Calculated properties

| Crystal | Space group | System | Functional | Remark | Result |
|---|---|---|---|---|---|
| Ga-substituted 3C-SiC (F-43m) at a doping level of 3.0×10²¹ atoms/cm³ (6.25% of Si lattice positions) | - | periodically doped with neutral impurities, r2SCAN cell parameters from before doping, excluding SOC | HSE06 on r²SCAN geometries | not checked against measurements | host-core-aligned shift of the valence band maximum (VBM) with doping 0.294 eV; Bloch character retained by the valence band edge 86 %; Ga-projected weight of the valence-band edge 6.3 %; EC(doped) − EC(undoped) with the host cores aligned 0.205 eV; conduction-band-edge spectral weight after doping 97 %; gallium character of the conduction band edge 4.4 % |
| pair of neutral P and Ba atoms in vacuum | - | lowest electronic state found, relative to the separated-atom limit | scalar-relativistic MP2 | not checked against measurements; less sure, as one determinant describes the pair poorly | interaction energy at a separation of 1.6 Å 15.12 eV |
| wurtzite AlN:B with 25% cation substitution and B columns running along the c axis | - | unstressed, Al₃₆B₁₂N₄₈ simulation cell, collective (uniform) polarization switching through a layered hexagonal intermediate structure | r²SCAN+rVV10 | - | transition-state cell volume normalized per cation site 18.12 Å³; c/a ratio at the transition state 1.459; theoretical bandgap (at the transition state) 2.20 eV |
| monoclinic hafnium oxide | - | F–vacancy defect pair (F_O–Va_O), O sites: CN = 3 to Hf, d_avg = 2.08 Å, and CN = 3 to Hf, d_avg = 2.08 Å, M = 1 μB (q = +2), 0 μB (q = +1), metastable at q = +1 | DD-r²SCAN | the pair isn't bound at some charges; such values missed their lab check | spectral width of the emission at T = 0 K (e⁻ capture, initial q = +2) 0.47 eV |
| Si-O bond breaking on silicon (modeled by the cluster SiH₂(SiH₃)-OH) by an aqueous HF etchant | - | associative pathway, 3 additional explicit waters, etchant concentration 1 mol/L | DLPNO-CCSD(T)/CBS//B3LYP-D4 plus ωB97M-V/SMD solvation | this method missed its lab check | ΔG‡(25 °C, largest rise from reactants or any earlier minimum) 71.2 kJ/mol; log10 of the Eyring rate constant per bond (s⁻¹) at 25 °C and 1 M etchant 0.3 |
| amorphous SiO₂ with 4.1 OH/nm² | - | band of the rock of CH3 bonded to C (mixed with the C-C stretch of CH2 bonded to C and Si; wag of CH2 bonded to C and Si; the higher in wavenumber of 2 such; one mode per cell) at the reacting site after the step O-H* + Si(nPr)Cl3 → O-Si(nPr)Cl2* + HCl, lateral cell size 1.5 nm² | r²SCAN+rVV10 | such values missed their lab check in r2SCAN+rVV10; one small patch, and a learned potential made the glass; the product may have lower forms | harmonic vibrational frequency 1077 cm⁻¹ |
| gaseous As(NHMe)3 | - | - | PBE0-D3(BJ) | - | r_min(As–N), centre to ligand 1.842 Å; largest As-N separation between central As and a ligand N 1.857 Å; intrinsic atomic orbital (IAO) charge of the central As atom 0.92 e; QTAIM atomic charge q(As) at the central atom 1.48 e |
| amorphous In-Ga-Zn-O (In:Ga:Zn = 1:1:2) | - | O atom (bonded to 2 In and 2 Zn at 1.91 to 2.27 Å), defect-free quenched configuration #2 | LAK on r²SCAN geometries | such values missed their lab check; a learned potential made the glass | C_Q (e²qQ/h) of ¹⁷O 2.06 MHz |
| 4H-silicon carbide | P6₃mc | substitutional Mn on the Si site, 4H polytype, charge -2, spin 5/2, on the hexagonal site of Si, about C3v symmetry, nucleus: Mn with 4 C at 2.06 to 2.07 Å, part of the defect and with the most spin | PBEsol on HSE06 geometries | transition-metal guests' couplings missed their lab check; the orbital term is left out, and may be large | A_iso(⁵⁵Mn) -58.8 MHz; A_aniso(⁵⁵Mn) (A∥ = A_iso + 2A_aniso) -0.23 MHz |
| the gas-phase dissociative electron attachment e⁻ + BeBr → Be + Br⁻ | - | - | PBE0-D3(BJ)//ωB97X-D3(BJ) | not checked against measurements | thermodynamic threshold (T = 0 K) 0.16 eV |
| gaseous Ga(tBu)3 | - | name: tris(tert-butyl)gallium | ωB97M-V without VV10//ωB97X-D3(BJ) | - | μ 0.11 D |
| initially bare C-type (bixbyite) In₂O₃(111) after 2-for-1 substitution of Cl for O at 1.7 O sites per square nanometer | - | lateral cell area of 1.78 nm² | r²SCAN+rVV10 | - | ⟨q_Bader⟩ before modification, surface In sites taking up 1 added Cl 1.92 e; mean Bader charge of surface In bonded to 1 added Cl, after modification 1.93 e; initial mean bond distance to back-bonded O neighbours, intact bonds, for surface In that takes up 1 added Cl 2.196 Å; dbb(In–O), mean over intact back bonds, after modification, surface In bonded to 1 added Cl 2.186 Å |